(2×1)-reconstructed Ge(100) surface with each dimer atom capped by a single H, etch step (*Ge)2(*GeH)GeH + HCl(g) → (*Ge)(*GeH)GeHCl + *GeH (HCl breaking the Ge-Ge back bond), 1.28 nm² cell by r2SCAN+rVV10 => length of the new Ge-Cl bond in the product 2.19 Å, length of the new Ge-H bond in the product 1.53 Å
t-ZrO2:Fe (P42/nmc) with 18.8% Fe on the cation sublattice and 4.69% charge-compensating V_O on the O sublattice, stress-free, one quasi-random Zr26Fe6O61 cell by r²SCAN (remark: not checked against measurements; the tetragonal cell is distorted, and is tetragonal only on average; an electronic state is unsure) => shortest edge of the pseudocubic cell 5.066 Å, middle edge of the pseudocubic cell 5.086 Å, longest edge of the pseudocubic cell 5.162 Å
gaseous HfBr(NMe2)2, name: bromobis(dimethylamido)hafnium by B2GP-PLYP-D3(BJ)//ωB97X-D3(BJ) (remark: not checked against measurements) => vertical ionization energy 6.05 eV, adiabatic ionization energy 5.88 eV, vertical electron affinity 0.45 eV, adiabatic electron affinity 0.51 eV, anion vertical detachment energy 0.66 eV
ethylenediamine-assisted hydrolysis of the Si–O bond in SiF3-OSiH3 (SiO2 cluster model) in aqueous solution, 3 further explicit waters, etchant at 1 mol/L, an alternative to the lowest path found, associative path by ωB97M-V/C-PCM//B3LYP-D4 (remark: this method missed its lab check; rough, as a constrained structure stands in for a saddle) => Gibbs energy barrier at 25 °C (largest rise from the reactants or any minimum reached first) 43.9 kJ/mol
amorphous SiO2 with 4.1 OH per nm², etch step (*O)2SiF2 + PF5(g) → (*O)SiF3 + *OPF4 (PF5 breaking the Si-O back bond; once the site has reacted with 1 HF), at the Si that starts bonded to F at 1.57, F at 1.58, O at 1.59 and O at 1.61 Å, whose 1.59 Å bond breaks, 1.45 nm² cell by r2SCAN+rVV10 (remark: one patch of a glass that a learned potential made; one site of one small amorphous model; the surface is metastable, as it has a lower form) => Si-F distance at the transition state (a bond that the reaction forms) 1.80 Å, O-P distance at the transition state (a bond that the reaction forms) 1.76 Å, F-P distance at the transition state (a bond that the reaction breaks) 1.82 Å, Si-O distance at the transition state (a bond that the reaction breaks) 1.89 Å
gas-phase reaction TeHBr → Te + HBr by r2SCAN-D4//PBE0-D3(BJ) (remark: not checked against measurements; spin-orbit coupling is treated only roughly) => reaction enthalpy at 298 K 117.3 kJ/mol
FeB-type HfSi (Pnma) by r²SCAN (remark: not checked against measurements) => ballistic conductance per area (across the (001) plane) 0.221 ×10¹⁵ S/m², ballistic conductance per area (across the (100) plane) 0.234 ×10¹⁵ S/m², ballistic conductance per area (across the (010) plane) 0.251 ×10¹⁵ S/m², ballistic conductance per area (across the (110) plane) 0.244 ×10¹⁵ S/m², ballistic conductance per area (across the (101) plane) 0.230 ×10¹⁵ S/m², ballistic conductance per area (across the (011) plane) 0.246 ×10¹⁵ S/m²
Mo(110) with 0.9 F/nm² on the terrace, etch step *Mo + *F → MoF(g) (the Mo is an adatom, and takes F from the terrace), 1.12 nm² cell by rev-vdW-DF2//r2SCAN+rVV10 (remark: not checked against measurements; the open-shell product is less sure) => reaction energy (to the separated products) 5.55 eV, desorption energy of the gaseous product 5.42 eV, desorption energy of the gaseous product (from its lowest adsorbed form found) 5.72 eV
gas-phase ion-pair formation e⁻ + Al(allyl)3 → Al(allyl)2⁺ + allyl⁻ + e⁻ by PBE0-D3(BJ)//ωB97X-D3(BJ) (remark: not checked against measurements) => thermochemical threshold energy at 0 K 8.00 eV
NiAl (Pm-3m), N trapped at a vacancy of Ni, N next to 1 Ni and 4 Al, including the vacancy's formation, N taken from NH3 with release of H2, removed Ni referred to the pure element by PBEsol on rescaled r2SCAN geometries (remark: not checked against measurements) => solution energy (without zero-point energy) 2.72 eV, solution energy (with zero-point energy from r2SCAN) 2.30 eV
electron-impact dissociative attachment of RhCl2(OH) gas forming RhCl(OH) and Cl⁻ by ωB97M-V//ωB97X-D3(BJ) (remark: not checked against measurements; a ground state's spin is unsure) => thermochemical threshold energy at 0 K -1.34 eV
β-N4Si3, Sb_i diffusion, path: the lowest for long-range travel along one line, charge +1 by PBEsol (remark: not checked against measurements) => migration barrier 0.09 eV, migration volume (positive if pressure raises the barrier) -0.1 Å³, slope of the migration barrier with tensile biaxial strain in the (001) plane -13 meV/%, slope of the migration barrier with tensile strain under uniaxial stress along [100] -4 meV/%
ScGe2 (Cmcm) by r²SCAN (remark: not checked against measurements) => product ρλ of resistivity and mean free path (constant mean free path, along a) 12.9 ×10⁻¹⁶ Ω m², product ρλ of resistivity and mean free path (constant mean free path, along b) 19.4 ×10⁻¹⁶ Ω m², product ρλ of resistivity and mean free path (constant mean free path, along c) 9.56 ×10⁻¹⁶ Ω m², product ρλ of resistivity and mean free path (constant mean free path, averaged over directions) 12.9 ×10⁻¹⁶ Ω m²
the aqueous cleavage of the Si-Si bond of SiH(OH)-SiH2 in the ring SiH(OH)(SiH2)3 (a cluster model of amorphous silicon) by water, 3 further explicit waters, in pure water, direct path with no adduct by LC-ωPBE-D3(BJ)/SMD//B3LYP-D4 (remark: this method missed its lab check) => Gibbs energy of the reactant complex relative to the separated reactants (25 °C) 15.9 kJ/mol, Gibbs energy of the first transition state relative to the separated reactants (Si-O forms, Si-Si breaks and H transfer, 25 °C) 76.4 kJ/mol, Gibbs energy of the intermediate relative to the separated reactants (with the bond broken and a new group on the center, 25 °C) 33.5 kJ/mol, Gibbs energy of the second transition state relative to the separated reactants (2 H transfers, 25 °C) 33.5 kJ/mol, Gibbs energy of the product complex relative to the separated reactants (25 °C) -122.9 kJ/mol
formation of the NiO⁺/F⁻ ion pair in electron collisions with free NiOF molecules by B2GP-PLYP-D3(BJ)//ωB97X-D3(BJ) (remark: not checked against measurements) => thermochemical threshold energy at 0 K 10.61 eV
magnesium-doped wurtzite ZnO (25% of cation sites), stress-free, one quasi-random Zn36Mg12O48 cell by r2SCAN+rVV10 (remark: not checked against measurements) => static permittivity perpendicular to c (at fixed strain) 7.57, static permittivity along c (at fixed strain) 8.50
Al2SiO5 with an amorphous structure, one triplet O2 molecule, at one cell's bottleneck, in a ring of 2 Al, 3 Si and 5 O atoms, centred 1.64 Å from the nearest atom of the undisturbed glass, closest contact O to Al 2.01 Å by rev-vdW-DF2 on r2SCAN+rVV10 geometries (remark: not checked against measurements; a learned potential made the glass; the search can miss sites where the gas takes an electron or reacts) => barrier to permeation (highest point of the easiest path through the glass, relative to the free gas) 2.57 eV, barrier to diffusion (highest point of the easiest path through the glass, relative to the lowest site) 2.04 eV
Ga5Lu3Ni (P-62m, no. 189), r2SCAN structure by PBEsol => mean Fermi velocity 5.19 ×10⁵ m/s
ZrNi2Al5 (I4/mmm), r2SCAN structure by PBEsol + Boltzmann transport with a constant mean free path (remark: the same calculation in r2SCAN missed its lab check; so anisotropic that a polycrystal's value can lie far from the mean) => apparent carrier density from the size of the mean Hall coefficient at 295 K 2.36 ×10²² cm⁻³, Hall mobility at 295 K per nm of mean free path 1.59 cm²/(V s)
gas-phase dissociative ionization e⁻ + Al(iPr)Cl → AlCl + iPr⁺ + 2 e⁻ by B2GP-PLYP-D3(BJ)//ωB97X-D3(BJ) (remark: not checked against measurements) => thermochemical threshold energy at 0 K 8.39 eV
amorphous InGaZnO4 (cooled at 270 K/ps), Zn atom (bonded to 4 O; 3.69 Å from the defect) at an O vacancy holding one H (charge +1; as H on metal; the missing O was bonded to 2 In, 1 Ga and 1 Zn; nearest metals Ga at 1.8 Å, Zn at 2.2 Å, In at 2.6 Å, In at 2.8 Å and Ga at 3.3 Å) by LAK on r2SCAN geometries (remark: such values missed their lab check; a learned potential made the glass) => quadrupole coupling C_Q of ⁶⁷Zn 25.4 MHz
HfO2 (amorphous) on MoS2 (monolayer), model's 31 S atoms bonded to three Mo in the monolayer MoS2 in a stack by PBEsol on HSE06+D3(BJ) geometries (remark: atoms' shifts narrowly missed their lab check; one small model of the interface) => mean initial-state S 2p binding-energy shift (relative to the mean line inside the monolayer MoS2) 0.00 eV, lowest initial-state S 2p binding-energy shift (relative to the mean line inside the monolayer MoS2) -0.09 eV, highest initial-state S 2p binding-energy shift (relative to the mean line inside the monolayer MoS2) 0.13 eV
amorphous In-Ga-Zn oxide (In:Ga:Zn = 1:1:4), O atom (bonded to 4 Zn; 3.11 Å from the defect) at an O vacancy holding two H (charge 0; as two H on metals; the missing O was bonded to 1 Ga and 2 Zn; nearest metals Zn at 1.8 Å, Zn at 1.9 Å, Ga at 2.4 Å, Zn at 3.3 Å and Ga at 3.3 Å) by HSE06 on r2SCAN geometries (remark: such values missed their lab check; a learned potential made the glass; the sign means little, as η is near 1) => quadrupole coupling C_Q of ¹⁷O -2.31 MHz
H2O + GeH(OH)2(SiH3) → H2 + Ge(OH)3(SiH3) (in water), undissociated molecules at 1 mol/L in pure water, no explicit solvent by DLPNO-CCSD(T)/CBS//B3LYP-D4 plus ωB97M-V/SMD solvation (remark: checked against only a few measurements) => Gibbs energy of reaction at 25 °C -22.8 kJ/mol